Computed values

Within PBEsol ΔSCF on r²SCAN+rVV10 geometries, an O atom (in C11H21O2; bonded to C, and to Si of the surface; accepting an H bond from O) of reacted 2,2,6,6-tetramethyl-3,5-heptanedione (enol) (turned into C11H21O2 (with H from the slab, on Si)) on Si(100)-(2×1) with two H atoms per dimer, one at each end (adsorbed at a surface density of 0.42 × 10¹⁴ per cm²) (remark: not checked against measurements; other products may be lower) is found to have a core-level O 1s binding-energy shift (relative to O bonded to C in gaseous Hthd) of -0.64 eV.

InAs (F-43m) with Cd replacing 1.56% of the In atoms (2.8×10²⁰ cm⁻³) (ordered neutral dopants, r2SCAN+rVV10 lattice parameters of the pristine host, spin-orbit coupling neglected) was studied in TASK on r²SCAN geometries (remark: not checked against measurements), where its EV − EF (undoped host with the same number of holes in jellium) equals 0.119 eV.

Within r2SCAN, the Si-O pair (Si_Al–O_As) in B3 aluminium arsenide (charge +1, C3v symmetry, local vibrational mode: the highest of 5, 2-fold degenerate) is found to have a mode frequency (harmonic) of 479 cm^-1, a harmonic frequency calculated in the 64-atom host supercell with one k-point of 478 cm^-1 and a ¹⁸O-labelled mode wavenumber in the harmonic approximation (label replacing the ¹⁶O of the defect) of 459 cm^-1.

Within B2GP-PLYP-D3(BJ)//ωB97X-D3(BJ), the gas-phase dissociative ionization e⁻ + TaCl3(NMe2) → TaCl2(NMe2) + Cl⁺ + 2 e⁻ (remark: not checked against measurements; a ground state's spin is unsure) is found to have a 0 K thermochemical threshold energy of 17.54 eV.

rutile TiO2 with 1 Ti replaced by In and 1 by P in a supercell of 8 formula units (space group Cm, lowest-energy configuration sampled, fully relaxed at zero pressure) was studied in r²SCAN+rVV10 (remark: not checked against measurements), where its largest oxygen shift from the ideal position equals 0.39 Å.

the gas-phase electron-impact dissociative ionization BBr + e⁻ → B⁺ + Br + 2e⁻ was studied in B2GP-PLYP-D3(BJ)//ωB97X-D3(BJ) (remark: not checked against measurements), where its 0 K thermochemical threshold energy equals 12.73 eV.

Within rev-vdW-DF2 with HSE06 band edges, interstitial C in HfZrO4 in Cmmm (with the pure elements as reservoirs) (remark: a lower state may be missing; not checked against measurements) is found to have a defect formation energy with EF halfway between the VBM and CBM of 3.77 eV and a q minimizing the formation energy E_f(q) at EF = Eg/2 above the VBM of 4 e.

Within PBE0-D3(BJ) on r²SCAN+rVV10 geometries, one Ar atom in organosilicate glass (SiCOH) with CH2 as a quarter of its bridges (modelled as Si32C16O48H32) (at one cell's bottleneck, in a ring of 8 Si, 3 C and 5 O atoms, centred 1.76 Å from the nearest atom of the undisturbed glass, closest contact Ar to H 2.32 Å) (remark: not checked against measurements; the glass is a bond-switching model) is found to have a permeation barrier (highest point on the lowest-barrier path through the glass, relative to the free gas) of 0.61 eV and a migration barrier from the lowest-energy site to the highest saddle point on the most favorable path through the glass of 0.80 eV.

Within RPBE//rev-vdW-DF2, IrF4 on the Si-terminated IrSi(011) surface (axes b < a < c) (remark: the same calculation in rev-vdW-DF2 missed its lab check on binding energies; some starts fell apart, so it may be short-lived) is found to have a free energy of adsorption with harmonic vibrational contributions at 200 °C and 10 Pa of -1.84 eV, a free energy of adsorption with harmonic vibrational contributions at 300 °C and 10 Pa of -1.57 eV and a free energy of adsorption with harmonic vibrational contributions at 400 °C and 10 Pa of -1.30 eV.

a free-standing (001) slab of polar orthorhombic (Pca21) HfO2 with 6 cation layers (1×2 slab, polar c axis, 1 added F⁻ at the positive face and as many F on O sites at the negative face per 52 Å² cell) was studied in HSE06 on r²SCAN+rVV10 geometries (remark: not checked against measurements; includes the effect of the field from its faces' net charge; rough, as the bare film leaves this phase), where its per-pair energy of placing charges on the bare film's surfaces by reaction with HF and elimination of H2O (negative means energetically favourable) equals 0.345 eV.

The reaction Ru(cymene)(chd) → Ru(cymene)* + chd* (Ru(cymene)(chd) = (1,3-cyclohexadiene)(p-cymene)ruthenium) at a full inhibitor layer of (dimethylamino)trimethylsilane (bound by SiMe3(NMe2) → SiC5H14N* + ½ H2; 1.9 per nm²), less one molecule per cell, on clean (0001) surface of ruthenium (simulation cell cross-section 1.57 nm²) was studied in r²SCAN+rVV10 (remark: a spectator ligand has slipped on or left its metal; an unconfirmed saddle), where its reacting ruthenium–carbon distance at the transition state, shortest of 5 equals 2.11 Å, its maximum reacting Ru-C separation at the transition state among 5 equals 2.95 Å and its Ru–Ru distance at the reaction center in the transition-state structure equals 2.63 Å.

gaseous WBr3 was studied in PBE0-D3(BJ), where its dipole moment μ equals 0.00 D, its highest occupied molecular orbital energy equals -6.51 eV, its computed HOMO–LUMO energy gap equals 3.42 eV, its zero-point correction equals 6.1 kJ mol⁻¹ and its S° at 298 K equals 377 J/(mol K).

Within r²SCAN+rVV10, the reaction Hf* + F* + HI(g) → HfI* + HF(g) at a top Hf atom (originally bonded to 6 F) on HfF4(100) (1.52 nm² cell) (remark: not checked against measurements) is found to have a reaction energy of the ligand's uptake of 0.39 eV.

ScGe in Cmcm ((111) top surface, current along [1-10], single crystal with fully diffuse surfaces) was studied in r²SCAN + a Boltzmann size-effect model (remark: not checked against measurements; its bulk resistivity comes from a calculation that missed its lab check), where its square-wire resistivity at 295 K and 5 nm linewidth equals 126 μΩ·cm, its square-wire resistivity at 295 K and 10 nm linewidth equals 79.4 μΩ·cm and its square-wire resistivity at 295 K and 20 nm linewidth equals 56.8 μΩ·cm.

Within HSE06-D3//r²SCAN+rVV10, NH adsorbed on hydroxylated anatase TiO2(001), with 4.7 terminal OH per nm² (coverage 0.78 per nm², reacted: NH2 (with H from the surface, on O)) (remark: not checked against measurements; the real surface's reconstruction is left out; other products may be lower) is found to have a reactive adsorption energy from the gas (negative if exothermic) of -2.17 eV.

Interstitial Ag in quartz (silicon(IV) oxide) in P3221, No. 154 (charge-state-specific ground-state geometry) was studied in r2SCAN (remark: not checked against measurements), where its lowest principal value of the force dipole tensor at defect charge q = +1, Fermi level at the top of the valence band (positive when it dilates the crystal) equals 2.1 eV, its intermediate principal value of the elastic dipole tensor (positive = expansive) for charge state +1, Fermi level at the VBM equals 2.8 eV and its highest elastic dipole principal value for the defect with charge +1, Fermi level at the top of the valence band (expansion positive) equals 8.1 eV.

Zn incorporated on the Si sublattice in zinc-blende Si0.5Ge0.5 (ordered phase of the alloy, minimum-energy defect configuration at each q) was studied in DD-r²SCAN (remark: not checked against measurements), where its charge-state -1 relaxation volume, Fermi level pinned to the valence band edge equals 2.8 Å^3, its Ω_rel for q = -1 with EF at the conduction-band minimum equals 5.5 Å^3, its dE_f/dε_∥ ((001) biaxial strain, tension positive, charge state -1, EF = E_VBM) equals -20 meV/%, its dE_f/dε for uniaxial stress ∥ [110] (ε > 0 in tension, q = -1, EF = E_VBM, min. over orientations) equals -35 meV/% and its upper limit over orientations of the formation energy vs. tensile strain slope, uniaxial stress along [110], charge -1, Fermi energy at the valence band edge equals 16 meV/%.

Within scalar-relativistic CCSD(T), a pair of neutral Ga and Lu atoms in vacuum (lowest-energy state found, zero impact parameter, as a function of c.m. collision energy) (remark: not checked against measurements; less sure, as one determinant describes the pair poorly) is found to have a distance of closest approach at 3 eV of 1.932 Å and a distance of closest approach at 10 eV of 1.674 Å.

the gas-phase ion-pair formation e⁻ + Hf(NMe2)3(OEt) → Hf(NMe2)3⁺ + OEt⁻ + e⁻ was studied in ωB97M-V//ωB97X-D3(BJ) (remark: not checked against measurements), where its 0 K thermochemical threshold energy equals 8.97 eV.

a pair of neutral Mg and Sc atoms in vacuum (lowest-energy state found, zero impact parameter, as a function of c.m. collision energy) was studied in scalar-relativistic Hartree-Fock (remark: not checked against measurements), where its distance of closest approach at 1 eV equals 2.663 Å, its distance of closest approach at 3 eV equals 2.082 Å, its distance of closest approach at 10 eV equals 1.584 Å, its distance of closest approach at 30 eV equals 1.242 Å, its distance of closest approach at 100 eV equals 0.916 Å and its distance of closest approach at 300 eV equals 0.631 Å.

Within harmonic transition-state theory on rev-vdW-DF2, the elementary step IrCl2* + * → IrCl* + Cl* on Ir(111) (remark: this method missed its lab check on barriers; a bond is so stretched that an adsorbate may be little more than its pieces) is found to have a log10 of the forward rate constant in s⁻¹ at 200 °C of 10.1, a log10 of the forward rate constant in s⁻¹ at 300 °C of 10.5 and a log10 of the forward rate constant in s⁻¹ at 400 °C of 10.8.

Within r2SCAN, gallium mononitride in P63mc, No. 186 (wurtzite, uniaxial compression along [2-1-10], all other stress components relaxed) is found to have a (V − V0)/V0 at 0.8% strain in compression of -0.4 %, a (V − V0)/V0 at 2% strain in compression of -1.1 %, a (V − V0)/V0 at 4% strain in compression of -2.2 %, a (V − V0)/V0 at 6% strain in compression of -3.4 %, a (V − V0)/V0 at 8% strain in compression of -4.6 % and a (V − V0)/V0 at 10% strain in compression of -5.9 %.

LaRuGe in P4/nmm (r2SCAN structure) was studied in r²SCAN + Boltzmann transport with a constant mean free path (remark: this method missed its lab check; a component's sign depends on the scattering that is assumed), where its ordinary low-field Hall coefficient RH for B ∥ a at 295 K (negative for electrons) equals 0.714 ×10⁻¹⁰ m³/C, its low-field ordinary Hall coefficient RH at 295 K for B ∥ c equals 3.68 ×10⁻¹⁰ m³/C and its orientation-averaged normal Hall coefficient at 295 K (low field, negative for n-type conduction) equals 1.70 ×10⁻¹⁰ m³/C.

Within a mean-field microkinetic model on optB88-vdW//rev-vdW-DF2 (worse than guessing on published processes), molybdenum thermal ALD on Mo(110), precursor Mo(CH2CHCH2)4, second reactant O2, third reactant CH3OH (doses: 10 Pa for 2 s then 100 Pa for 10 s then 100 Pa for 10 s, with 5 s purges) (remark: this model missed its lab check; the precursor already loosens a ligand as it lands; the model has no sink for the precursor's carbon, so any that stays limits growth; saturation is unsure, as dense layers rebuild the surface; no growth of Mo; that may be false, as this functional puts deposition too far uphill; not yet steady) is found to have a net number of Mo atoms deposited per unit area per cycle at 300 °C of 0.11 atoms/nm².

Within BEEF-vdW on rescaled rev-vdW-DF2 geometries, Si substituting for one Ti atom in the first layer of the Ti(0001) surface (remark: the same calculation in rev-vdW-DF2 missed its lab check on pure metals; magnetic, but relaxed without spin) is found to have a formation energy of substitutional Si on the Ti site (referenced to the elemental solids) of -2.02 eV and an energy change on moving the impurity to this site from an equivalent site 4.5 Å below the surface of -0.39 eV.

Al(CH3)BrCl(ads) on Al3Sc(111) with Al/Sc termination was studied in optB88-vdW//rev-vdW-DF2 (remark: the same calculation in rev-vdW-DF2 missed its lab check; some starts fell apart, so it may be short-lived), where its adsorption energy (negative values indicate binding) equals -1.89 eV and its formation energy referenced to solid Al and gas-phase HBr, CH4, HCl and H2 equals -3.65 eV.

Within ωB97X-D3(BJ), gaseous SnMe3(OH) (name: hydroxotrimethyltin) is found to have a Sn Hirshfeld charge of 0.59 e, a lowest Hirshfeld charge on a single methyl ligand of -0.11 e, a q_max (Hirshfeld, single CH3 ligand) of -0.10 e and a Hirshfeld charge on the hydroxyl group of -0.27 e.

An O atom (bonded to 2 In and 1 Ga; 2.87 Å from the defect) at interstitial H (charge +1; as a hydroxyl; nearest metals Ga at 2.3 Å, Zn at 2.4 Å, Ga at 2.8 Å, In at 3.1 Å and Zn at 3.2 Å) in a-In–Ga–Zn–O with cation ratio In:Ga:Zn = 4:2:3 was studied in r2SCAN (remark: not checked against measurements; a learned potential made the glass; without the cell's charged background, about 0.2 eV higher per unit of positive charge; with the core hole its sign may differ), where its initial-state contribution to the O 1s binding energy shift from the average over O atoms in the defect-free film equals 0.13 eV and its defect-induced initial-state shift in the O 1s binding energy of the same atom equals -0.05 eV.

Ru(Me-amd)2 adsorbed on Al-terminated RuAl(100) (Me-amd: N,N'-dimethylacetamidinate) was studied in rev-vdW-DF2, where its Bader net charge Q_ads equals -2.19 e, its ΔWF on adsorption, 1.61 nm² per adsorbate equals -0.60 eV and its highest adsorbate normal-mode frequency (harmonic approximation) equals 3077 cm^-1.

the gas-phase reaction Zn(OEt)2 + H2S → Zn(OEt)(SH) + EtOH was studied in ωB97M(2)//PBE0-D3(BJ) (remark: not checked against measurements; the reactants first form a complex; the barrier from the reactants' complex may be much higher), where its ΔH‡ (298 K), one step, relative to separated reactants equals -15.6 kJ mol⁻¹.

Within rev-vdW-DF2, substitutional C on the S site in freestanding 1T-HfS2 monolayer (remark: such values missed their lab check) is found to have a charge-state transition level (2+/+) referenced to the VBM of -0.14 eV, a charge-state transition level (2+/+) under the CBM of 1.36 eV and a vacuum-referenced (+2/+1) charge transition level of -6.66 eV.

Cu incorporated on the Al sublattice in titanium trialuminide in I4/mmm, No. 139 (lowest-energy inequivalent site) was studied in RPBE on r²SCAN geometries (remark: not checked against measurements), where its dissolution energy of Cu with elemental bulk Cu and Al as reference states equals 0.66 eV.